Simulation summary

formula; space group; method; intraband plasma frequency [eV]; Fermi-surface rms average of v_F [×10⁵ m/s]; ρλ [×10⁻¹⁶ Ω m²]; lowest Drude plasma frequency [eV]; largest intraband plasma frequency [eV]; resistivity × MFP along the best axis [×10⁻¹⁶ Ω m²]
Bi2 Cu1 S5 Sn1; Cmc21; r2SCAN meta-GGA; 1.78; 2.88; 46.9; 1.62; 1.99; 37.7
Ir3 Mn1; Pmmm; r2SCAN meta-GGA; 4.79; 4.15; 9.57; 3.27; 5.78; 7.20
Ba1 Ge2 In4; P42/mnm; r2SCAN meta-GGA; 4.04; 6.21; 20.3; 3.57; 4.85; 14.6
Ir1 Mo1 Nb2; P4/mmm; r2SCAN meta-GGA; 5.08; 4.70; 9.68; 5.02; 5.12; 9.52